{"formula": "Al2Se5", "sg": "C2/m, #12", "case": "nanosheet, 1 layer", "xc": "DFT (r2SCAN)", "computed E_g (direct) [eV]": 1.949}
{"formula": "(100)-oriented AlCsH2 surface", "sg": "Cmcm, #63", "case": "5.9 Å film", "xc": "hybrid DFT (HSE06)", "computed E_g (direct) [eV]": 0.896}
{"formula": "(010)-oriented ordered AgTe0.5SSe0.5 surface", "sg": "Cmc21, #36", "case": "4.2 Å film", "xc": "DFT (LDA)", "computed E_g (direct) [eV]": 1.542}
{"formula": "HgZnSeTe", "sg": "P3m1", "case": "(11-20) surface, 6.4 Å film", "xc": "DFT (PBEsol)", "computed E_g (direct) [eV]": 1.399}
{"formula": "SnGe3S2Se2", "sg": "R3m", "case": "(11-20) surface, 5.9 Å film", "xc": "hybrid DFT (HSE06)", "computed E_g (direct) [eV]": 1.088}
{"formula": "Bi2BaO4", "sg": "C2/m, #12", "case": "nanosheet, 2 layers", "xc": "HSE06+D3(BJ)", "computed E_g (direct) [eV]": 3.852}
{"formula": "(11-20)-oriented ordered Cd0.8Zn0.2S0.2Te0.8 surface", "sg": "R3m, #160", "case": "8.9 Å film", "xc": "WC", "computed E_g (direct) [eV]": 1.390}
{"formula": "(010)-oriented PtNa2S2 surface", "sg": "Immm, #71", "case": "16.5 Å film", "xc": "r2SCAN+D3(BJ)-ATM", "computed E_g (direct) [eV]": 0.800}
{"formula": "(11-20)-oriented BeNaP surface", "sg": "P63/mmc, #194", "case": "7.3 Å film", "xc": "hybrid DFT (HSE06)", "computed E_g (direct) [eV]": 2.477}
{"formula": "(100)-oriented CdMg2Se2Te surface", "sg": "Cmc21, #36", "case": "13.0 Å film", "xc": "HLE16", "computed E_g (direct) [eV]": 3.122}
{"formula": "CsTl2NbTe4", "sg": "I-42m", "case": "(001) surface, 4.5 Å film", "xc": "DFT (r2SCAN)", "computed E_g (direct) [eV]": 2.162}
{"formula": "(10-10)-oriented Ag3Te surface", "sg": "P63/mmc, #194", "case": "10.7 Å film", "xc": "DFT (r2SCAN)", "computed E_g (direct) [eV]": 0.638}
{"formula": "(100)-oriented InAgS2 surface", "sg": "Pmn21, #31", "case": "6.2 Å film", "xc": "hybrid DFT (HSE06)", "computed E_g (direct) [eV]": 2.223, "experiment": "bulk InAgS2 (chalcopyrite, I-42d): band gap = 1.87 eV (300 K)"}
{"formula": "PbMgF6", "sg": "R-3, #148", "xc": "HSE12", "computed E_g (direct) [eV]": 6.110}
{"formula": "(100)-oriented In3P2As surface", "sg": "C2, #5", "case": "6.3 Å film", "xc": "hybrid DFT (HSE06)", "computed E_g (direct) [eV]": 1.241}
{"formula": "(010)-oriented PdRb2O2 surface", "sg": "Immm, #71", "case": "12.3 Å film", "xc": "hybrid DFT (HSE06)", "computed E_g (direct) [eV]": 1.844}